Q: What does r²SCAN shifted to the HSE06 gap give for Li₂Mo₄O₁₃ (lithium tetramolybdate) (P1̄, triclinic)?
A: The refractive index at 589 nm in a direction 5° from the a axis is 2.14, the principal index of refraction at λ = 589 nm with vibration direction 30° from c is 2.19 and the refractive index at 589 nm in a direction 28° from the b axis is 2.22.

Q: What does r²SCAN+rVV10 shifted to the HSE06 gap give for the rubidium manganese thorium sulfide RbMnThS₄ (P1̄, triclinic)?
A: The principal index of refraction at λ = 589 nm with vibration direction 16° from c is 2.41, the refractive index at 589 nm in a direction 7° from the b axis is 2.90 and the refractive index at 589 nm in a direction 9° from the a axis is 3.62.

Q: What does r²SCAN+U shifted to the HSE06 gap give for the sodium zinc chromium chloride NaZnCrCl₆ (P3̄1c, trigonal)?
A: The ordinary refractive index at 589 nm is 1.88 and the RI at 589 nm (along c) is 1.84.

Q: What does r²SCAN shifted to the HSE06 gap give for the sodium lithium neptunium selenide NaLi₃Np₂Se₆ (C2/m, monoclinic)?
A: The principal index of refraction at λ = 589 nm with vibration direction 14° from c is 2.75, the refractive index at 589 nm in a direction 15° from the b axis is 2.87 and the refractive index nearly perpendicular to (100) at a wavelength of 589 nm is 3.31.

Task: estimate the r²SCAN+rVV10 shifted to the HSE06 gap result for the thallium strontium calcium chloride Tl₂SrCaCl₆ (R3, rhombohedral).
Answer: ordinary refractive index at 589 nm 1.84 and RI at 589 nm (along c) 1.82

Task: estimate the r²SCAN shifted to the HSE06 gap + spin-orbit coupling result for the Ba-Au-Bi compound Ba₈AuBi₅ (I4̄, tetragonal).
Answer: ordinary refractive index at 589 nm 3.06 and RI at 589 nm (along c) 3.08

Q: What does r²SCAN+rVV10 shifted to the HSE06 gap give for the Na-Mg-Zn-Bi compound Na₂MgZnBi₂ (Ibam, orthorhombic)?
A: The RI at 589 nm (along a) is 4.26, the b-axis refractive index at 589 nm is 4.35 and the RI at 589 nm (along c) is 4.31.

Task: estimate the r²SCAN+U shifted to the HSE06 gap result for K3Ta2MoO9 (C2/m).
Answer: refractive index at 589 nm in a direction 36° from the a axis 2.47, principal index of refraction at λ = 589 nm with vibration direction 37° from c 2.49 and refractive index at 589 nm in a direction 7° from the b axis 2.57